fully strained Si0.75Ge0.25(001)-(2×1) on the Si lattice, H-covered, in-plane strain −1.0%, reaction H* + H* → H2(g) (recombinative desorption) at neighbouring atoms of two dimers in one row (Si-H and Si-H), slab model with a 2.36 nm² lateral cell / transition-state theory on r2SCAN+rVV10 (remark: this method missed its lab check on barriers; one random arrangement of the alloy) / log10 k (k in s⁻¹) at 400 °C: -3.1 / log10 k (k in s⁻¹) at 600 °C: 0.9 / log10 k (k in s⁻¹) at 800 °C: 3.4 / log10 k (k in s⁻¹) at 1000 °C: 5.1
Si-O bond breaking by NH2O⁻ in the water-solvated Si(CH3)(OH)2-OSiH3 cluster model of a low-permittivity organosilicate, 3 extra explicit H2O, [etchant] = 1 M, associative pathway / LC-ωPBE-D3(BJ)/SMD//B3LYP-D4 (remark: this method missed its lab check; the change with temperature is unreliable) / log10 of the Eyring rate constant per bond (s⁻¹) at 80 °C and 1 M etchant: 3.3
dissociation of adsorbed Al(CH3)2BrCl into adsorbed Al(CH3)BrCl and CH3 on the Al-terminated Al3Ti(110) surface / optB88-vdW//rev-vdW-DF2 (remark: the same calculation in rev-vdW-DF2 missed its lab check) / forward barrier Ea,fwd, referenced to the adsorbed reactant: 0.97 eV
gas-phase dissociation GeMeBr2⁻ → GeBr2⁻ + CH3 / ωB97M-V//ωB97X-D3(BJ) (remark: not checked against measurements) / D(0 K): 2.68 eV